Crystal & Space group & Case & Functional & Remark & Result \\
\hline
bare molybdenum(110) & - & reaction Hf(MeCp)2Me(OMe) → Hf(MeCp)2Me* + OMe* (Hf(MeCp)2Me(OMe) = methoxo(methyl)bis(methylcyclopentadienyl)hafnium), 1.12 nm² cell, gas at 10 Pa & transition-state theory on r2SCAN+rVV10 & this method missed its lab check on sticking probabilities; a higher saddle may lie on the way; crowded by its periodic images; the adsorbed molecule has a nearly broken bond & Arrhenius activation energy E$_{a}$ with the adsorbed state as initial state, T = 250 °C 0.62 eV; log10 of the attempt frequency for reaction from the adsorbed state in s⁻¹ at 250 °C 12.5; log k (base 10, k in s⁻¹) for the surface reaction from the adsorbed state at 250 °C 6.5; log10 of the forward turnover frequency in s⁻¹ at 250 °C, neglecting the reverse reaction 4.1 \\
one additional Mg atom in an amorphous SiOₓ network with x = 1.5 & - & mean over cells' lowest sites & r2SCAN+rVV10 on r2SCAN geometries & not checked against measurements; the glass is a bond-switching model & ε(+1/+2) − E$_{v}$ 1.21 eV; ε(0/+1) − E$_{v}$ 1.28 eV \\
clean Ge(001)-(2×1) surface & - & reaction AsH3(g) → AsH2* + H* (dissociative adsorption; AsH2 goes to the Ga atom and H to the Ge atom) at the two atoms of one dimer (bare Ge and bare Ga), 2.56 nm² cell & RPBE//r2SCAN+rVV10 & not checked against measurements & reaction energy ΔE, separated reactants → product -0.70 eV \\
planar-constrained hexagonal h-GaN doped with Si on 6.25% of cation sites and charge-balanced by 2.08% cation vacancies & - & stress-free, one quasi-random Ga44Si3N48 cell & HSE06 on r2SCAN+rVV10 geometries & not checked against measurements & valence band top measured from that of the wurtzite phase, using anion alignment -0.42 eV; conduction band minimum relative to that of the wurtzite phase, anion-aligned -0.05 eV \\
decomposition of surface-bound Ru(OH) to surface-bound RuO and hydrogen adatom on Ru(10$\bar{1}$5) & - & - & harmonic transition-state theory on rev-vdW-DF2 & this method missed its lab check on barriers & log10 of the forward rate constant in s⁻¹ at 200 °C 4.1; log10 of the forward rate constant in s⁻¹ at 300 °C 5.7; log10 of the forward rate constant in s⁻¹ at 400 °C 6.8; log10 of the reverse reaction rate per site in s⁻¹ at unit coverages and 300 °C 1.2 \\
amorphous In-Ga-Zn oxide (In:Ga:Zn = 1:1:2) & - & Zn atom (bonded to 4 O at 1.88 to 2.00 Å), defect-free, quenched sample 3 & r2SCAN with semicore states & such values missed their lab check; a learned potential made the glass & zinc-67 quadrupolar coupling C_Q -22.0 MHz \\
bixbyite indium oxide & Ia$\bar{3}$, #206 & vacant O lattice site, charge +2, no free-carrier scattering & HSE06 (partly with r2SCAN force constants) + T-matrix and Boltzmann transport & the same calculation in r2SCAN missed its lab check on dopants that give free carriers; the defect's scattering is probably a little low; the change in the bonds probably reaches beyond the atoms calculated; a lower structure may have been missed; this charge state may not be the stable one & lattice contribution to the thermal conductivity at 300 K with 1 × 10¹⁷ defects per cm³ 12.8 W/(m K); phononic thermal conductivity at 300 K with 1 × 10¹⁸ defects per cubic centimeter 12.7 W/(m K); κ$_{lat}$(300 K) at a defect concentration of 1×10¹⁹ cm⁻³ 12.5 W/(m K); lattice thermal conductivity κ$_{L}$ (300 K, 1e20 defects/cm³) 11.1 W/(m K); lattice thermal conductivity at 300 K for a defect concentration of 1 × 10²¹ cm⁻³ 7.01 W/(m K) \\
aqueous equilibrium [AuCl2]⁻ + Cl⁻ ⇌ [AuCl3]²⁻ & - & - & PBE0-D3(BJ)/SMD//B3LYP-D4 with no outer waters & the same calculation in ωB97M-V/SMD missed its lab check; the method's mean absolute error on like measurements is 8.8 log units & decadic logarithm of the complexation constant at 25 °C -10.8 \\